Calculated properties

When an O atom (in CO; bonded to C) of reacted RuCpEt(CO)2 (split into C8H10ORu (on Ru) and CO (on Ru)) on clean Ru(0001) (coverage = 0.99/nm2) is calculated with RPBE ΔSCF on r2SCAN+rVV10 geometries (remark: its lab check passed, but had no case like this; other products may be lower), the O 1s core-level binding energy (CLBE, Fermi-level reference, aligned to one measured peak) is 530.23 eV.
We ran r2SCAN meta-GGA on the (33-62) twin boundary in WC-type MoP and found that its largest interstitial site radius, taken to the nearest atomic centre rather than the atom's surface is 2.17 Å.
When antipolar orthorhombic ZrO2 (space group Pbca) with substitutional silicon at 6.25% of cation sites and charge-uncompensated vacancies at 3.12% of O sites (fully relaxed, single Zr30Si2O62 SQS) is calculated with r2SCAN+rVV10, the mean Bader charge on Si atoms is 2.09 e, the mean Bader charge on Zr atoms is 2.67 e and the mean Bader charge on O atoms is -1.36 e.
We ran DFT-LDA on antipolar orthorhombic (Pbca) HfO2 with Sc on 6.25% of the cation sites and compensating vacancies on 1.56% of the O sites (clamped to the polar phase's (001) plane at -3% biaxial strain, in its own lowest orientation, one quasi-random Hf30Sc2O63 cell) (remark: not checked against measurements) and found that its minimum pseudocubic lattice parameter is 4.827 Å, its intermediate pseudocubic lattice parameter is 5.019 Å and its longest cell edge in the pseudocubic setting is 5.220 Å.
We ran DFT-LDA on polar orthorhombic (Pca21) HfO2 with Ca on 3.12% of the cation sites and compensating vacancies on 1.56% of the O sites ((001) film at -1% biaxial strain, one quasi-random Hf31CaO63 cell, uniform polarization reversal with the polar and spacer layers swapping roles) (remark: the same calculation in r2SCAN+rVV10 missed its lab check; real films switch at far lower fields) and found that its intrinsic switching field from the maximum slope of the energy path, forward is 14.1 MV/cm and its intrinsic coercive field from max. dE/dP along the path, backward switching is 14.0 MV/cm.
When the gas-phase reaction Ru(cymene)(tmm) → Ru(cymene) + tmm (cymene: p-cymene, tmm: trimethylenemethane) is calculated with a collision-limit estimate on PBE0-D3(BJ) with Lindemann falloff (remark: not checked against measurements; a species has a lower, rearranged form), the log10 of an upper bound on the rate constant in s⁻¹ at 300 °C, in 100 Pa of N2 is -21.7.
When the fourth transition state in the aqueous cleavage of the Si-N bond of Si(OSiH3)(NH2)2-NHSiH3 (a cluster model of silicon oxynitride) by acid hydrolysis with H3O⁺ (3 further explicit waters, etchant at 1 mol/L, associative path; at this point: Si-O forms) is calculated with ωB97M-V/SMD//B3LYP-D4, the Si-N WBO (bond to leaving group) is 0.73, the partial charge on the central Si from IAO population analysis is 1.79 e, the IAO atomic charge on the departing N atom is -1.20 e and the Wiberg bond index of the forming Si–O bond is 0.13.
We ran r2SCAN ΔSCF on r2SCAN+rVV10 geometries on a Cl atom (bonded to Si, and to Mo of the surface; one of 4 alike) of intact adsorbed Si2Cl6 on bare Mo(110) (coverage 0.89 per nm²) (remark: its lab check passed, but had no case like this; at best metastable, as a reacted form is lower) and found that its Cl 2p3/2 core-level binding energy (CLBE, Fermi-level reference, aligned to one measured peak) is 200.62 eV.
We ran HSE06 hybrid DFT on a vacancy on the nitrogen sublattice neighboring a fluorine-for-oxygen substitution in Si2N2O (Cmc2_1) (charge +1, spin 1/2, about C1 symmetry, nucleus: N with 3 Si at 1.70 to 1.71 Å, 1.7 Å from the atom with the most spin) (remark: this charge is never the stable one) and found that its ¹⁴N principal hyperfine coupling constant (smallest in magnitude) is 15.8 MHz, its ¹⁴N principal hyperfine coupling constant (middle by magnitude) is 16.2 MHz, its principal ¹⁴N hyperfine coupling constant of largest magnitude is 22.6 MHz and its core spin-polarisation contribution to the ¹⁴N Fermi contact term is -1.63 MHz.
We ran ωB97M-V//PBE0-D3(BJ) on the gas-phase reaction NbCl5(C2H4) → NbCl5 + C2H4 (remark: not checked against measurements) and found that its enthalpy of bond dissociation at 298 K is 25.1 kJ/mol, its G(products) − G(reactants) at 298 K and 1 bar is -18 kJ/mol, its G(products) − G(reactants) at 500 K and 1 bar is -46 kJ/mol and its G(products) − G(reactants) at 700 K and 1 bar is -74 kJ/mol.
We ran r2SCAN+rVV10 on epitaxial Pd strained to the in-plane lattice of Rh(100) (remark: this method missed its lab check on wetting; this method wrongly makes the bulk metal magnetic) and found that its formation energy per atom of monolayer 1 relative to the unstrained bulk metal (negative = wetting) is -0.34 eV, its energy per atom to add ML 2, referenced to strain-free bulk metal is 0.00 eV, its energy per atom to add ML 3, referenced to strain-free bulk metal is 0.05 eV and its surface energy change Δγ at 1 ML, with the film metal referenced to its bulk is -0.77 J/m2.
When a surface Al atom (bonded to 5 O, and to O of the adsorbate; 1.9 Å below the adsorbate-free surface's top heavy atom) beside intact adsorbed acetic acid on am-Al2O3 with a surface OH concentration of 7.2 per nm² (coverage = 0.90/nm2) is calculated with r2SCAN ΔSCF on r2SCAN+rVV10 geometries (remark: one small patch, and a learned potential made the glass; the surface is metastable, as it has a lower form; its calibration, in a metal, may not carry over), the Al 2p3/2 binding energy (referenced to the vacuum level of the adsorbate-free surface, calibrated to one measured line) is 79.90 eV.
We ran optB88-vdW//rev-vdW-DF2 on CCHCHCHCCC* → CCHCHCHC* + C2* on Al/Ni-terminated NiAl(110) (remark: the same calculation in rev-vdW-DF2 missed its lab check) and found that its activation energy from the adsorbed reactant is 1.04 eV.
When zirconium on a lattice site in c-Si is calculated with G0W0 from r2SCAN + r2SCAN relaxation energies (remark: not converged with the cell's size; less sure for a partly filled d or f shell; a charge may not be stable; not checked against measurements), the double donor level (+1/+2) above Ev is 0.02 eV.
We ran LAK on r2SCAN geometries on an O atom (bonded to 1 In and 2 Zn; to 1 In and 3 Zn without the defect; 3.32 Å from the defect) at an O vacancy (charge +2; the missing O was bonded to 1 In, 1 Ga and 1 Zn; nearest metals Zn at 2.0 Å, Ga at 2.5 Å, In at 2.5 Å, Zn at 3.2 Å and Ga at 3.6 Å) in a-In–Ga–Zn–O with cation ratio In:Ga:Zn = 4:2:3 (remark: such values missed their lab check; a learned potential made the glass; the sign means little, as η is near 1) and found that its NQCC C_Q for ¹⁷O is -3.57 MHz.
When a strontium-for-hafnium substitution neighboring a carbon-for-oxygen substitution in ordered Hf0.5Zr0.5O2 (Pc) (polar orthorhombic phase, Hf and Zr in alternate (001) planes, charge +4, at a 3-fold site of O, C1 symmetry, local vibrational mode: the 5th highest of 5, mostly of atoms other than the defect's C) is calculated with r2SCAN meta-GGA (remark: its lab check passed, but had no case like this; the structure changed as it relaxed; may lie within the host's longitudinal optical band), the ¹²C→¹³C isotope shift of the harmonic frequency for the defect's C atom is -1.2 1/cm.
When AlMe3 adsorbed on fluorinated bixbyite Y2O3(111), with 3.1 bridging F per nm² (molecularly adsorbed at 0.52 per nm²) is calculated with rev-vdW-DF2//r2SCAN+rVV10 (remark: not checked against measurements; counts from the monomer, though the vapour can be largely dimers), the E_ads (negative for stable adsorption) is -2.16 eV.
When the reaction Al(EtCp)(CH3)* → Al(CH3)* + (EtCp)* on Al-terminated RuAl(100) is calculated with harmonic transition-state theory on optB88-vdW//rev-vdW-DF2 (remark: the same calculation in rev-vdW-DF2 missed its lab check on barriers; only an estimate, as no saddle converged), the log₁₀ of the forward rate constant kf (s⁻¹) at 200 °C is 5.2, the log₁₀ of the forward rate constant kf (s⁻¹) at 300 °C is 6.6, the log₁₀ of the forward rate constant kf (s⁻¹) at 400 °C is 7.6 and the log10 of the backward rate constant in site⁻¹ s⁻¹ at 300 °C and unit coverages is 8.5.
When the reaction Ta-O + NH3 → Ta-NH2 + H-O of one molecule with one Ta-O bond in amorphous Ta2O5 (at one 2.04 Å bond picked for a low transition state, with the attacked Ta bonded to 6 O, and the leaving O to 2 Ta at an angle of 159° to the bond, at the transition state) is calculated with r2SCAN+rVV10 (remark: a learned potential made the glass; other bonds change too; the attacked bond doesn't fully break; a higher saddle may lie on the way), the separation between the Ta under attack and the departing O is 2.34 Å, the separation between the Ta under attack and the incoming molecule's N is 2.26 Å, the distance between the N of the molecule and the transferred H is 1.39 Å and the O···H distance (leaving atom to transferred atom) is 1.10 Å.
When monoclinic (P21/c) HfO2 with Mg on 9.38% of the cation sites and compensating vacancies on 4.69% of the O sites (stress-free, one quasi-random Hf29Mg3O61 cell) is calculated with DFT (PBEsol), the one third of the trace of the static dielectric tensor at fixed strain is 17.1, the minimum principal static dielectric constant (clamped, constant strain) is 14.9, the second-largest principal static permittivity at constant strain is 17.8 and the largest principal static dielectric constant at fixed strain is 18.5.
We ran HSE06 on r2SCAN geometries on a Zn atom (bonded to 4 O; 3.70 Å from the defect) at interstitial H (charge +1; as a hydroxyl; nearest metals Zn at 2.4 Å, Zn at 2.4 Å, In at 2.6 Å, Zn at 2.8 Å and Zn at 2.9 Å) in amorphous In-Ga-Zn oxide (In:Ga:Zn = 3:1:1) (remark: such values missed their lab check; a learned potential made the glass) and found that its ⁶⁷Zn C_Q is -16.9 MHz.
When the aqueous reaction Si(NH2)3(CH2SiH3) + H2O → SiH3(CH3) + Si(OH)(NH2)3 (undissociated molecules at 1 mol/L in pure water, no explicit solvent) is calculated with PBE0-D3(BJ)/SMD//B3LYP-D4 (remark: checked against only a few measurements), the reaction free energy at 25 °C is -94.9 kJ/mol.
We ran r2SCAN+rVV10 on atomic S adsorbed on α-cristobalite SiO2(101) with 4.9 single silanols per nm² (adsorbate loading of 0.61 per nm²) (remark: at best metastable, as a reacted form is lower in r2SCAN+rVV10; a bond of the surface opens) and found that its adsorption-induced deformation energy of the surface is 4.96 eV, its ΔE_int of the deformed adsorbate and slab is -5.77 eV, its Ec^nl contribution to E_ads is -0.17 eV, its ΔZPE of adsorption is 0.06 eV and its maximum harmonic frequency of the adsorbate is 620 1/cm.
When the reaction SiClI* → SiCl* + I* on MnP-type RhSi(011) is calculated with non-spin-polarized r2SCAN+rVV10//rev-vdW-DF2 in VASP (remark: the same calculation in rev-vdW-DF2 missed its lab check; these minima needn't be the lowest), the ETS − E_min, with min the local minimum just before the transition state is 0.358 eV and the reverse reaction barrier, Eb,rev, from the minimum reached by downhill relaxation from the TS to the product side is 0.396 eV.